DFT results

MnAl7Nb8O31F (P1, no. 1)
functional: HSE06
calculated band gap: 2.52 eV

(NF4)(AsF6) (P4/n, no. 85)
functional: rev-vdW-DF2
calculated band gap: 3.74 eV

GaAl3Te4 (P3m1)
functional: HSE06
calculated band gap: 1.45 eV

SrCO3·H2O (Cmcm, no. 63)
functional: r2SCAN+rVV10
calculated band gap: 4.57 eV